Simulation summary

We ran CCSD(T)//ωB97X-D3(BJ) on the gas-phase ion-pair formation e⁻ + CF3CN → CF3C⁻ + N⁺ + e⁻ (parent molecule: trifluoroacetonitrile) (remark: not checked against measurements) and found that its 0 K thermochemical limit for the reaction is 21.14 eV.
We ran HSE06 on r2SCAN geometries on a Ga atom (bonded to 4 O; to 5 O without the defect; 3.93 Å from the defect) at an O vacancy (charge 0; the missing O was bonded to 1 In and 2 Ga; nearest metals Ga at 1.2 Å, In at 1.9 Å, Ga at 2.1 Å, Ga at 3.3 Å and Zn at 3.4 Å) in amorphous phase of In-Ga-Zn-O with 2:1:2 cation stoichiometry (remark: such values missed their lab check; a learned potential made the glass; it may ionize in a larger cell) and found that its gallium-71 quadrupolar coupling C_Q is 23.2 MHz.
When substitutional B on the Ge site in rutile germanium(IV) oxide (space group P4_2/mnm) (in the growth that favours it most, with chemical potentials relative to the elements of -4.7 eV for B and -3.25 eV for Ge) is calculated with r2SCAN with HSE06 band edges + a polaron self-interaction correction (remark: not checked against measurements), the formation energy at the VBM for charge state 0 is 3.85 eV.
When a suspended (001)-oriented film, 1.17 nm in thickness, of moly disilicide (MoSi2) (space group I4/mmm) (9 atomic layers, both faces Si-terminated and cut 1.29 Å above the next Mo layer, 300 K, current along [010]) is calculated with RPBE on rescaled r2SCAN geometries (remark: not checked against measurements), the ballistic conductance per unit width at E − EF = -0.2 eV is 7.17 G₀/nm, the ballistic conductance per unit width at E − EF = -0.1 eV is 3.57 G₀/nm, the ballistic conductance per unit width at E − EF = +0.1 eV is 4.82 G₀/nm and the ballistic conductance per unit width at E − EF = +0.2 eV is 6.26 G₀/nm.
We ran scalar-relativistic CCSD(T) on a pair of neutral Tc and Os atoms in vacuum (lowest electronic state found, relative to the separate atoms) (remark: not checked against measurements) and found that its potential energy of interaction with the atoms 0.35 Å apart is 10876.6 eV and its potential energy of interaction with the atoms 0.4 Å apart is 7453.7 eV.
When inward diffusion of O at the Al/Ir-terminated IrAl(110) surface (2.0 O atoms/nm², from its most stable site on the surface to that up to 2.15 Å deep) is calculated with rev-vdW-DF2 + harmonic transition-state theory (remark: not checked against measurements), the lg(k/s⁻¹) at 200 °C is -24.6, the lg(k/s⁻¹) at 300 °C is -18.0 and the lg(k/s⁻¹) at 400 °C is -13.4.
We ran DD-RSH-CAM on a substitutional N impurity in diamond-cubic germanium (space group Fd-3m) (remark: an unsure finite-size correction; spin-orbit coupling matters here, and is left out; may be too deep; a less sure level; this method missed its lab check) and found that its acceptor ionization energy (0/-) is 0.14 eV and its (0/-) thermodynamic transition level below the conduction band edge is 0.57 eV.
We ran PBE0-D3(BJ) on r2SCAN+rVV10 geometries on the reaction Ti-O + NH3 → Ti-NH2 + H-O of one molecule with one Ti-O bond in TiO2 glass (at one 1.79 Å bond picked for a low product, with the attacked Ti bonded to 5 O, and the leaving O to 2 Ti at an angle of 138° to the bond) (remark: the same calculation in r2SCAN+rVV10 missed its lab check on reaction energies; a learned potential made the glass; other bonds change too; the search is unsure in glasses with a metal; the attacked bond doesn't fully break) and found that its ΔEr with respect to the isolated gas molecule and the empty glass host (exothermic if < 0) is -0.41 eV.
When a wurtzite Al0.67Sc0.33N(0001) film sandwiched between two Al(111) electrodes under short-circuit boundary conditions (16 cation planes thick, ordered alloy with zigzag chains of the rarer cation, fcc Al strained to fit the film, abrupt single-domain model, planes counted from the interface that the polarization points away from) is calculated with r2SCAN+rVV10 (remark: not checked against measurements; an electrode reconstructed), the local density of states at the Fermi energy in cation plane 7 is 4.1e-07 per eV per cation, the local density of states at the Fermi energy in cation plane 8 is 1.1e-07 per eV per cation, the local density of states at the Fermi energy in cation plane 9 is 1.4e-07 per eV per cation, the local density of states at the Fermi energy in cation plane 10 is 7.6e-07 per eV per cation, the local density of states at the Fermi energy in cation plane 11 is 4.4e-06 per eV per cation and the local density of states at the Fermi energy in cation plane 12 is 2.9e-05 per eV per cation.
When a C atom (in C9H27N3Sn; bonded to H, 2 C and Sn) of reacted Sn(iPr)(NMe2)3 (turned into C9H27N3Sn (with H2 from the slab, on O)) on α-cristobalite SiO2(101) with 4.9 single silanols per nm² (coverage 0.61 per nm²) is calculated with r2SCAN+rVV10 (remark: other products may be lower), the d(C–H) is 1.09 angstrom, the smallest bonded C–C distance is 1.52 angstrom, the length of the longest carbon–carbon bond is 1.53 angstrom, the d(C–Sn) is 2.18 angstrom and the perpendicular height above the outermost heavy atom of the adsorbate-free substrate is 1.9 angstrom.
When the vacancy left by removing a top Al atom (originally bonded to 5 F) and 3 F on α-AlF3(01-12) at its fivefold-coordinated site (1.92 nm² cell) is calculated with rev-vdW-DF2//r2SCAN+rVV10 (remark: not checked against measurements), the change in energy once the other metal atoms can change sites is -0.35 eV.
When an O atom (bonded to 2 In, 1 Ga and 1 Zn at 1.87 to 2.53 Å) in low-density amorphous InGaZnO4 (5.53 g/cm³) (defect-free, quenched sample 4) is calculated with r²SCAN (remark: such values missed their lab check; a learned potential made the glass), the C_Q(¹⁷O) is 3.83 MHz and the electric-field-gradient (EFG) asymmetry η is 0.37.
We ran one-shot HSE06 on r2SCAN+rVV10 orbitals and geometries on an unsupported 6-cation-layer Hf0.5Zr0.5O2 (110) slab cleaved from the tetragonal P42/nmc phase (indexed on a 3.6 × 3.6 × 5.2 Å cell, Hf and Zr in alternate planes, 1×2 cell, bare, held to its symmetry) (remark: not checked against measurements; keeps its phase only while its symmetry is held; the k-mesh can miss a band edge) and found that its ionisation energy (mean of both faces) is 8.84 eV, its mean electron affinity of the two faces is 3.49 eV and its calculated Eg (counting any surface states) is 5.35 eV.
When polar orthorhombic (Pca21) ZrO2 with Y on 12.5% of the cation sites and compensating vacancies on 3.12% of the O sites, with the dopants filling adjacent cation planes in turn, normal to the polar phase's c axis (stress-free, Zr28Y4O62 cell, single domain, axis 1 the long one and 3 along the polarization as counted from fluorite) is calculated with r²SCAN (remark: not checked against measurements; the polar phase is strongly distorted), the elastic tensor component C44 is 62 GPa, the elastic tensor component C55 is 58 GPa and the elastic tensor component C66 is 76 GPa.
We ran HSE06 on a Ga vacancy near the interface of Al2O3 on GaN(0001) (3.4 Å into the GaN from interface 1, the Ga face, (0001), of GaN against Al2O3, at a site bonded to 4 N) (remark: one site in one model; a metastable level; this method missed its lab check) and found that its thermodynamic charge transition level ε(0/-1) referenced to the GaN valence band maximum is 1.56 eV, its EC − Et (0/-1, GaN) is 1.65 eV, its (0/-1) charge transition level above the VBM of amorphous Al2O3 is 1.95 eV, its depth of the (0/-1) defect level below the conduction band edge of amorphous Al2O3 is 3.49 eV, its thermodynamic charge transition level ε(-1/-2) referenced to the GaN valence band maximum is 1.82 eV and its EC − Et (-1/-2, GaN) is 1.39 eV.
When a surface Si atom (bonded to Si, and to 2 F and N of the adsorbate; 1.2 Å above the adsorbate-free surface's top heavy atom) beside reacted NF3 (split into FN (on Si) and 2 × F (on Si)) on dimerized Si(100) (2×1) with a monolayer of H, one on each dimer atom (coverage 0.85 per nm²) is calculated with HSE06 ΔSCF on r2SCAN+rVV10 geometries (remark: other products may be lower), the EB(Si 2p3/2) (adsorbate-free surface E_vac = 0, calibrated to one experimental line) is 106.98 eV and the Si 2p3/2 relative binding energy (substrate line set to zero) is 3.07 eV.
When the gas-phase reaction Hf(CH3)2Cp2 + B(OH)(OSiH3)2 → Hf(OB(OSiH3)2)(CH3)Cp2 + CH4 (second reactant: a molecular model of boron's hydroxyl; surface modeled: silica) is calculated with ωB97M-V//ωB97X-D3(BJ), the Eckart tunnelling correction κ for the highest-energy TS at 100 °C is 1.3, the Eckart tunnelling correction κ for the highest-energy TS at 200 °C is 1.2, the Eckart tunnelling correction κ for the highest-energy TS at 300 °C is 1.1 and the Eckart tunnelling correction κ for the highest-energy TS at 400 °C is 1.1.
When CH3NC(CH3)NCH2* -> CH2NC(CH3)NCH2* + H* on δ-Ni2Si(100) with Ni termination, in the b < a < c setting is calculated with harmonic transition-state theory on rev-vdW-DF2 (remark: this method missed its lab check on barriers), the log10(kf/s⁻¹) at 200 °C is 1.8, the log10(kf/s⁻¹) at 300 °C is 3.6, the log10(kf/s⁻¹) at 400 °C is 4.9, the base-10 logarithm of the per-site reverse rate constant in s⁻¹ at 300 °C and unit coverages is 8.6 and the log10 of the reaction probability per gas-surface collision at 300 °C is 0.0.
We ran scalar-relativistic Hartree-Fock on an isolated pair of neutral N and V atoms (lowest electronic state found, relative to the separate atoms) (remark: not checked against measurements) and found that its potential energy of interaction with the atoms 1.4 Å apart is 1.820 eV.
When the complex formed by the Si vacancy and substitutional B on the Ge site in zinc-blende Si0.5Ge0.5 (space group F-43m) (an ordered alloy, charge -1, spin 1, about C3v symmetry, nucleus: Ge with 4 Si at 2.40 to 2.42 Å, 4.09 Å from the atom with the most spin, mean of 6 alike) is calculated with DD-PBE0 on HSE06 geometries (remark: the ground state is unsure; the isotropic part lacks core polarization), the isotropic component of the germanium-73 hyperfine tensor is -4.63 MHz and the ⁷³Ge axial hyperfine parameter b (defined by A∥ = a + 2b) is -0.91 MHz.
We ran B3LYP-D4/C-PCM on the rupture of the Si–Br bond of the post-halogen-etch silicon model cluster SiH(SiH3)2–Br by HF(aq) (3 further explicit waters, etchant at 1 mol/L, direct path with no adduct) (remark: this method missed its lab check; rough, as its top isn't a saddle) and found that its free energy difference at 25 °C between the two points that fix the ωB97M-V barrier (upper minus lower) is 33.6 kJ mol⁻¹.
We ran harmonic transition-state theory on rev-vdW-DF2 on the reaction RhCp(CO)2* + H* → Rh(CO)2* + CpH* on Rh(111) precovered with 12.7 H per nm² (1.57 nm² cell) (remark: this method missed its lab check on clean surfaces' barriers; the barrier may be too high, as the path starts above the reactants' lowest state; no saddle was found on the path; may be too fast, as any rise to the separated fragments isn't counted) and found that its log₁₀(k1/s⁻¹), forward step, per site with θ = 1 for each adsorbed reactant, T = 200 °C is -11.8, its log₁₀(k1/s⁻¹), forward step, per site with θ = 1 for each adsorbed reactant, T = 300 °C is -7.0 and its log₁₀(k1/s⁻¹), forward step, per site with θ = 1 for each adsorbed reactant, T = 400 °C is -3.6.
We ran B2GP-PLYP-D3(BJ)//ωB97X-D3(BJ) on the gas-phase electron-impact dissociative ionization CoO(OH) + e⁻ → OH⁺ + CoO + 2e⁻ (remark: not checked against measurements; spin-contaminated) and found that its 0 K thermochemical limit for the reaction is 17.50 eV.
We ran HSE06 on F on O's site next to Mg on Al's site in alpha-Al2O3 (space group R-3c) (in its lowest form at each charge) (remark: not checked against measurements) and found that its relaxation volume of the defect with charge 0 is 4.9 Å^3, its slope of the defect formation energy versus biaxial strain in the (001) plane (tensile positive) for charge state 0 is -125 meV/%, its dE_f/dε for uniaxial stress ∥ [100] (ε > 0 in tension, q = 0, min. over orientations) is -67 meV/% and its strain sensitivity of the defect formation energy under [100] uniaxial tensile stress, signed maximum over orientations (q = 0) is -20 meV/%.